Calculations on the reaction Al(CH3)2* + F* + Al(CH3)3(g) → Al(CH3)3* + AlF(CH3)2(g) at a top Al atom (originally bonded to 6 F) on 6-coordinate surface site on α-AlF3(01-12) (A = 1.92 nm² per surface cell) with RPBE//r2SCAN+rVV10 (remark: not checked against measurements) yield a reaction energy of the ligand's uptake of 0.61 eV. With HSE06-D3(BJ)//r2SCAN+rVV10, we obtain for the reaction Zn(N2H4)* + N2H4(g) → Zn(N2H4)2* at a top Zn atom (originally bonded to 5 F) on ZnF2(110) surface (A = 1.65 nm² per surface cell) (remark: not checked against measurements; a state may be metastable) a reaction energy of the ligand's uptake of -0.66 eV. With rev-vdW-DF2//r2SCAN+rVV10, we obtain for the reaction La* + SMe2(g) → La(SMe2)* at a top La atom (originally bonded to 8 Cl) on LaCl3(10-10) surface (A = 1.96 nm² per surface cell) (remark: not checked against measurements) a reaction energy of the ligand's uptake of -0.95 eV. Calculations on the reaction FeCl2* + F* + HCl(g) → FeCl3* + HF(g) at a top Fe atom (originally bonded to 5 F) on FeF3(01-12) at its fivefold site (1.33 nm² cell) with HSE06-D3(BJ)//r2SCAN+rVV10 (remark: not checked against measurements; a state may be metastable) yield a reaction energy of the ligand's uptake of 0.70 eV. Calculations on the reaction Zr(NMe2)2* + F* + Ga(NMe2)3(g) → Zr(NMe2)3* + GaF(NMe2)2(g) at a top Zr atom (originally bonded to 6 F) on amorphous ZrF4 (A = 1.39 nm² per surface cell) with rev-vdW-DF2//r2SCAN+rVV10 (remark: not checked against measurements; a state may be metastable; one site of one small amorphous model) yield a reaction energy of the ligand's uptake of 0.45 eV. With RPBE//r2SCAN+rVV10, we obtain for the reaction Ga(PMe3)* + PMe3(g) → Ga(PMe3)2* at a top Ga atom (originally bonded to 5 F) on amorphous GaF3 (A = 1.39 nm² per surface cell) (remark: not checked against measurements; a state may be metastable; one site of one small amorphous model) a reaction energy of the ligand's uptake of -0.23 eV. With HSE06-D3(BJ)//r2SCAN+rVV10, we obtain for the reaction Cu* + Cl* + HNMe2(g) → Cu(NMe2)* + HCl(g) at a top Cu atom (originally bonded to 3 Cl) on CuCl(110) surface (A = 1.60 nm² per surface cell) (remark: not checked against measurements; the whole slab distorted, so it may not be the real surface) a reaction energy of the ligand's uptake of 1.15 eV. Calculations on the reaction YCl3* + PMe3(g) → YCl3(PMe3)* at a top Y atom (originally bonded to 5 O) on clean Y2O3(111) surface of the bixbyite phase (A = 1.94 nm² per surface cell) with ωB97M-V//r2SCAN+rVV10 (remark: not checked against measurements; a state may be metastable) yield a reaction energy of the ligand's uptake of -0.44 eV. With RPBE//r2SCAN+rVV10, we obtain for the reaction Co(hfac)* + Cl* + Hhfac(g) → Co(hfac)2* + HCl(g) at the added Co atom (originally bonded to 4 Cl) on CoCl2(10-14) with one added CoCl2 unit (A = 1.49 nm² per surface cell) (remark: not checked against measurements; its electronic state is in doubt) a reaction energy of the ligand's uptake of 1.01 eV. Calculations on the reaction Ni* + CO(g) → Ni(CO)* at the added Ni atom (originally bonded to 3 Ni) on adatom on Ni(111) (A = 1.30 nm² per surface cell) with r2SCAN+rVV10 (remark: not checked against measurements) yield a reaction energy of the ligand's uptake of -1.98 eV. Calculations on the reaction In(tfac)* + F* + Htfac(g) → In(tfac)2* + HF(g) (tfac = trifluoroacetylacetonate) at a top In atom (originally bonded to 3 O and 3 F) on surface-fluorinated bixbyite In2O3(111) (F coverage: 3.4 atoms/nm²) (A = 1.78 nm² per surface cell) with rev-vdW-DF2//r2SCAN+rVV10 (remark: not checked against measurements; a state may be metastable) yield a reaction energy of the ligand's uptake of 0.61 eV. With rev-vdW-DF2//r2SCAN+rVV10, we obtain for the reaction Hf(HCOO)2* + F* + HCOOH(g) → Hf(HCOO)3* + HF(g) at the added Hf atom (originally bonded to 6 F) on HfF4(100) with one added HfF4 unit (A = 1.52 nm² per surface cell) (remark: not checked against measurements) a reaction energy of the ligand's uptake of -0.15 eV.